DFT results

Tm3YS6 [R3] by DFT-HSE06 (remark: 4f levels left out) -> calculated energy band gap 3.5 eV